Calculated properties

We ran r2SCAN meta-GGA on CaMgGeO<sub>4</sub> olivine (at T = 600 K) and found that its intragrain lattice thermal conductivity along a for a grain size of 100 nm is 2.1 W/m·K, its b-axis κ<sub>ph</sub> within one 100 nm crystallite is 3.1 W/m·K and its grain-interior phonon thermal conductivity parallel to c at 100 nm grain size is 3.2 W/m·K. When orthorhombic Bi1 Ca2 Na3 O6 [No. 70] (at T = 600 K) is calculated with r2SCAN meta-GGA, the intragrain lattice thermal conductivity along a for a grain size of 100 nm is 1.7 W/m·K, the b-axis κ<sub>ph</sub> within one 100 nm crystallite is 1.6 W/m·K and the grain-interior phonon thermal conductivity parallel to c at 100 nm grain size is 1.5 W/m·K. We ran r2SCAN meta-GGA on monoclinic Ag1 O3 Sb1 [No. 12] (at T = 600 K) and found that its intragrain lattice thermal conductivity along a for a grain size of 100 nm is 1.8 W/m·K, its b-axis κ<sub>ph</sub> within one 100 nm crystallite is 1.4 W/m·K and its grain-interior phonon thermal conductivity parallel to c at 100 nm grain size is 0.86 W/m·K. We ran r2SCAN meta-GGA on CaLa2ZrO6 [R3] (at 300 K) and found that its intragrain lattice thermal conductivity along a for a grain size of 100 nm is 2.7 W/m·K, its b-axis κ<sub>ph</sub> within one 100 nm crystallite is 2.7 W/m·K and its grain-interior phonon thermal conductivity parallel to c at 100 nm grain size is 2.3 W/m·K. When orthorhombic CaHfO3 [Pnma] (at 600 K) is calculated with r2SCAN meta-GGA, the intragrain lattice thermal conductivity along a for a grain size of 100 nm is 2.1 W/m·K, the b-axis κ<sub>ph</sub> within one 100 nm crystallite is 2.4 W/m·K and the grain-interior phonon thermal conductivity parallel to c at 100 nm grain size is 2.3 W/m·K. We ran r2SCAN meta-GGA on tetragonal Ge1 Si2 Sn1 [No. 122] (at T = 600 K) and found that its intragrain lattice thermal conductivity along a for a grain size of 100 nm is 9.8 W/m·K, its b-axis κ<sub>ph</sub> within one 100 nm crystallite is 9.8 W/m·K and its grain-interior phonon thermal conductivity parallel to c at 100 nm grain size is 8.5 W/m·K. When trigonal Al2 Mg2 Se5 [No. 164] (at T = 300 K) is calculated with r²SCAN+rVV10, the intragrain lattice thermal conductivity along a for a grain size of 100 nm is 5.8 W/m·K, the b-axis κ<sub>ph</sub> within one 100 nm crystallite is 5.8 W/m·K and the grain-interior phonon thermal conductivity parallel to c at 100 nm grain size is 0.52 W/m·K. When orthorhombic Au1 K3 Sn4 [No. 59] (at T = 300 K) is calculated with r2SCAN meta-GGA, the intragrain lattice thermal conductivity along a for a grain size of 100 nm is 0.32 W/m·K, the b-axis κ<sub>ph</sub> within one 100 nm crystallite is 0.30 W/m·K and the grain-interior phonon thermal conductivity parallel to c at 100 nm grain size is 0.87 W/m·K.